Calculated properties

amorphous SiO2 with 4.1 OH per 100 Å² of surface, reaction O-[C3H9Si]* + MoO2Cl2 → O-MoOCl2(O[C3H9Si])* at a full inhibitor layer of (dimethylamino)trimethylsilane (bound by SiMe3(NMe2) + H* → SiC3H9* + C2H7N; 2.8 per nm²), 1.45 nm² cell by optB88-vdW//r2SCAN+rVV10 (remark: not checked against measurements; an unconfirmed saddle; one patch of a glass that a learned potential made; the slab has a lower form) => transition-state energy (relative to the separated reactants) 0.90 eV, activation barrier (from the adsorbed state) 1.47 eV